Formula & Space group & Case & Method & Remark & Result \\
\hline
Hf_Zn substitutional defect at the 180° DW on (21$\bar{3}$0) in wz-ZnO & - & an IDB* with a kink every 2½ cells, whose step moves those kinks, charge +2, one defect per 89 Å² of wall & HSE06 on r2SCAN+rVV10 geometries & not checked against measurements; uncorrected for its images' field, which can attract the wall & energy barrier for the DW to step through the point defect, easy direction of motion 0.123 eV; energy barrier for the domain wall to step through the defect in the harder direction 0.124 eV; overall energy barrier for the domain wall to pass the defect, easier direction 0.786 eV; ΔE$_{barrier}$ for the DW to pass the defect, overall, harder direction 0.795 eV \\
OH-bearing amorphous InGaZnO$_4$ in reconstructed form, with HF added at 5.2 per nm² & - & recoil ejection of ZnF from the surface, kick along the outward normal to the group ZnF as a whole with ligands that it shared with its neighbours, which has 3 Zn-O, 1 Zn-F and 1 F-Zn bonds to the surface and whose Zn lies 3.80 Å below the highest atom, 1.16 nm² cell at 0 K & r2SCAN molecular dynamics & not checked against measurements; may be off, as the trajectory didn't conserve energy well; a learned potential made the glass & estimated residual outward kinetic energy of ZnF$_2$(OH$_2$) after escape, for a recoil energy of 10.98 eV 0.01 eV \\
gas-phase reaction HfCp2Cl2 + SiH(OSiH3)3 → HfHCpCl2 + Si(OSiH3)3(cyclo[CHCHCHCHCH]) & - & second reactant: a molecular model of a hydride; surface modeled: silica & transition-state theory with Eckart tunneling on PW6B95-D3(BJ)//ωB97X-D3(BJ) & not checked against measurements & log₁₀ of the second-order rate constant (cm³ molecule⁻¹ s⁻¹) in the infinite-pressure limit at 100 °C -39.6; log₁₀ of the second-order rate constant (cm³ molecule⁻¹ s⁻¹) in the infinite-pressure limit at 200 °C -34.8; log₁₀ of the second-order rate constant (cm³ molecule⁻¹ s⁻¹) in the infinite-pressure limit at 300 °C -31.6; log₁₀ of the second-order rate constant (cm³ molecule⁻¹ s⁻¹) in the infinite-pressure limit at 400 °C -29.3 \\
HfN & Fm-3m & Zr migration by the vacancy mechanism, on Hf's site, paired with a vacancy of Hf & DFT (r2SCAN) & not checked against measurements & solute–vacancy binding enthalpy at 0 K (positive when the pair is bound) -0.01 eV \\